Computed values

Compound  Symmetry  Theory  N(E) within ~0.4 eV of EF [states/eV per atom]
hexagonal HfZr6In  #187  r2SCAN  0.896